crystal	symmetry	method	mass density [g cm⁻³]	decomposition energy (negative if stable) [meV per atom]	cohesive energy [eV per atom]	DOS at EF [per eV per atom]
SrC3	P2_1/c, No. 14	r²SCAN+rVV10	3.38	-6	6.41	0.12